DFT results

compound & system & method & remark & result \\
\hline
free-standing HfO$_2$ slab (parent phase: monoclinic P21/c, orientation: (010), cation layers: 6) & 1 HF adsorbed on each surface per 26 Å² cell & r²SCAN+rVV10 & not checked against measurements & average bond length in cation layer 1 from the surface (averaged over both surfaces) 2.101 Å; average bond length in cation layer 2 from the surface (averaged over both surfaces) 2.123 Å; average bond length in cation layer 3 from the surface (averaged over both surfaces) 2.125 Å \\
free-standing (110) slab of polar orthorhombic (Pca21) Hf$_{0.5}$Zr$_{0.5}$O$_2$ with 8 cation layers & polar axis along c, alternating Hf and Zr planes, 1 HF adsorbed per 37 Å² surface cell on each side & r²SCAN+rVV10 & not checked against measurements & average bond length in cation layer 1 from the surface (averaged over both surfaces) 2.084 Å; average bond length in cation layer 2 from the surface (averaged over both surfaces) 2.132 Å; average bond length in cation layer 3 from the surface (averaged over both surfaces) 2.134 Å; average bond length in cation layer 4 from the surface (averaged over both surfaces) 2.137 Å \\